crystal, system, functional, remark, change in the product's energy relative to the separated reactants on including ZPE [eV]
clean Si(001)-2×1, "reaction GeH4(g) → GeH3* + H* (dissociative adsorption) at neighbouring atoms of two dimers in one row (bare Si and bare Si), 2.36 nm² cell", r²SCAN+rVV10, other bonds change too; the product isn't quite the equation's, 0.03